## Sc/H co-substituted polar orthorhombic HfO₂, Sc at 6.25% of the cation sublattice and H at 3.12% of the anion sublattice, zero stress, single Hf₃₀Sc₂O₆₂H₂ SQS, homogeneous polarization switching via the tetragonal phase
PBEsol results
remark: the same calculation in r2SCAN+rVV10 missed its lab check; real films switch at far lower fields
intrinsic coercive field for forward switching, from the steepest slope of the energy path: 18.0 MV/cm
theoretical intrinsic coercivity from the steepest slope of the polarization-reversal path, backward: 16.9 MV/cm

## 12.5 cat% La-doped polar orthorhombic HfO₂ (Pca21) with charge-compensating vacancies on 3.12% of the oxygen sites and dopants sequentially filling neighboring cation layers perpendicular to the c axis, free of stress, Hf₂₈La₄O₆₂ per cell, coherent 180° polarization switching through the tetragonal (t) phase
r2SCAN+rVV10 results
remark: this method missed its lab check; the polar phase is strongly distorted; the tetragonal structure is no minimum here, so the path may pass by others; real films switch at far lower fields
intrinsic coercive field for forward switching, from the steepest slope of the energy path: 22.9 MV/cm
theoretical intrinsic coercivity from the steepest slope of the polarization-reversal path, backward: 7.0 MV/cm

## polar orthorhombic (Pca21) ZrO₂ with Mg on 6.25% of the cation sites and W on 6.25% of the cation sites, unstressed, a single quasi-random Zr₂₈Mg₂W₂O₆₄ supercell, uniform P reversal in which polar and spacer layers trade places
PBEsol results
remark: the same calculation in r2SCAN+rVV10 missed its lab check; another path to the same state is lower; real films switch at far lower fields
intrinsic coercive field for forward switching, from the steepest slope of the energy path: 11.4 MV/cm
theoretical intrinsic coercivity from the steepest slope of the polarization-reversal path, backward: 9.3 MV/cm

## Pca2₁ ZrO₂, (101) film, ε_biax = -2%, homogeneous ferroelectric switching, oxygen-crossing path, Pbcm intermediate structure
LDA results
remark: the same calculation in r2SCAN+rVV10 missed its lab check; real films switch at far lower fields
intrinsic coercive field for forward switching, from the steepest slope of the energy path: 12.5 MV/cm
theoretical intrinsic coercivity from the steepest slope of the polarization-reversal path, backward: 12.6 MV/cm

## polar orthorhombic (Pca21) ZrO2 with Ba on 3.12% of the cation sites and Mo on 3.12% of the cation sites, stress-free, one quasi-random Zr30BaMoO64 cell, uniform polarization reversal through the tetragonal structure
r²SCAN results
remark: the same calculation in r2SCAN+rVV10 missed its lab check; real films switch at far lower fields
intrinsic coercive field for forward switching, from the steepest slope of the energy path: 7.4 MV/cm
theoretical intrinsic coercivity from the steepest slope of the polarization-reversal path, backward: 6.6 MV/cm

## wurtzite GaN alloyed with Mg and Sn at 16.7% and 16.7% of the cation sites, respectively, σ = 0, Ga₃₂Mg₈Sn₈N₄₈ SQS (one configuration), homogeneous P reversal, wurtzite → h-BN-like → inverted wurtzite
r2SCAN+rVV10 results
remark: this method missed its lab check; real films switch at far lower fields
intrinsic coercive field for forward switching, from the steepest slope of the energy path: 32.2 MV/cm
theoretical intrinsic coercivity from the steepest slope of the polarization-reversal path, backward: 32.1 MV/cm

## polar orthorhombic (Pca21) Hf0.5Zr0.5O2 with Sr on 3.12% of the cation sites and compensating vacancies on 1.56% of the O sites, (111) film at -1% biaxial strain, one quasi-random Zr16Hf15SrO63 cell, uniform polarization reversal with oxygen crossing the cation planes, through Pbcm
PBEsol results
remark: the same calculation in r2SCAN+rVV10 missed its lab check; real films switch at far lower fields
intrinsic coercive field for forward switching, from the steepest slope of the energy path: 17.8 MV/cm
theoretical intrinsic coercivity from the steepest slope of the polarization-reversal path, backward: 17.1 MV/cm

## Pca2₁ HfO₂ with 6.25% Er on cation sites, compensated by vacancies on 1.56% of O sites, film orientation (111), biaxial strain 0%, one Hf₃₀Er₂O₆₃ SQS, switching path: uniform, via Pbcm, oxygen through the cation planes
LDA results
remark: the same calculation in r2SCAN+rVV10 missed its lab check; real films switch at far lower fields
intrinsic coercive field for forward switching, from the steepest slope of the energy path: 20.3 MV/cm
theoretical intrinsic coercivity from the steepest slope of the polarization-reversal path, backward: 19.1 MV/cm

## Pca2₁ HfO₂ with 6.25% Gd on cation sites, compensated by vacancies on 1.56% of O sites, (001) layer under equibiaxial strain of 0%, one Hf₃₀Gd₂O₆₃ special quasi-random cell, domain-wall-free switching with interchange of spacer and polar sublayers
PBEsol results
remark: the same calculation in r2SCAN+rVV10 missed its lab check; real films switch at far lower fields
intrinsic coercive field for forward switching, from the steepest slope of the energy path: 16.8 MV/cm
theoretical intrinsic coercivity from the steepest slope of the polarization-reversal path, backward: 17.7 MV/cm

## polar orthorhombic (Pca21) Hf0.5Zr0.5O2 with Ba on 3.12% of the cation sites and compensating vacancies on 1.56% of the O sites, (001) film at 0% biaxial strain, one quasi-random Zr16Hf15BaO63 cell, uniform polarization reversal with oxygen crossing the cation planes, through Pbcm
PBEsol results
remark: the same calculation in r2SCAN+rVV10 missed its lab check; real films switch at far lower fields
intrinsic coercive field for forward switching, from the steepest slope of the energy path: 18.0 MV/cm
theoretical intrinsic coercivity from the steepest slope of the polarization-reversal path, backward: 16.9 MV/cm

## Pca2₁ Hf₀.₂₅Zr₀.₇₅O₂ with 3.12% Si on the cation sites, 0 GPa, one Zr₂₄Hf₇SiO₆₄ quasirandom supercell, spatially uniform +P to −P switching, cross-plane oxygen motion through Pbcm
r2SCAN+rVV10 results
remark: this method missed its lab check; real films switch at far lower fields
intrinsic coercive field for forward switching, from the steepest slope of the energy path: 16.9 MV/cm
theoretical intrinsic coercivity from the steepest slope of the polarization-reversal path, backward: 17.5 MV/cm

## polar orthorhombic (Pca21) HfO2 with Lu on 6.25% of the cation sites and compensating vacancies on 1.56% of the O sites, (111) film at 0% biaxial strain, one quasi-random Hf30Lu2O63 cell, uniform polarization reversal with the polar and spacer layers swapping roles
PBEsol results
remark: the same calculation in r2SCAN+rVV10 missed its lab check; real films switch at far lower fields
intrinsic coercive field for forward switching, from the steepest slope of the energy path: 14.4 MV/cm
theoretical intrinsic coercivity from the steepest slope of the polarization-reversal path, backward: 12.5 MV/cm

## Al/H co-substituted polar orthorhombic ZrO₂, Al at 3.12% of the cation sublattice and H at 1.56% of the anion sublattice, unstressed, a single quasi-random Zr₃₁AlO₆₃H supercell, uniform P reversal in which polar and spacer layers trade places
r2SCAN+rVV10 results
remark: this method missed its lab check; real films switch at far lower fields
intrinsic coercive field for forward switching, from the steepest slope of the energy path: 9.9 MV/cm
theoretical intrinsic coercivity from the steepest slope of the polarization-reversal path, backward: 7.4 MV/cm

## polar orthorhombic (Pca21) HfO₂ with La on 6.25% of the cation sites and Nb on 6.25% of the cation sites, (001) layer under equibiaxial strain of -2%, one Hf₂₈La₂Nb₂O₆₄ special quasi-random cell, domain-wall-free switching with interchange of spacer and polar sublayers
r2SCAN+rVV10 results
remark: this method missed its lab check; real films switch at far lower fields
intrinsic coercive field for forward switching, from the steepest slope of the energy path: 14.4 MV/cm
theoretical intrinsic coercivity from the steepest slope of the polarization-reversal path, backward: 15.2 MV/cm

## wurtzite GaN alloyed with Zn and Ge at 25% and 25% of the cation sites, respectively, σ = 0, Ga₂₄Zn₁₂Ge₁₂N₄₈ SQS (one configuration), homogeneous P reversal, wurtzite → h-BN-like → inverted wurtzite
r²SCAN results
remark: the same calculation in r2SCAN+rVV10 missed its lab check; real films switch at far lower fields
intrinsic coercive field for forward switching, from the steepest slope of the energy path: 39.9 MV/cm
theoretical intrinsic coercivity from the steepest slope of the polarization-reversal path, backward: 38.8 MV/cm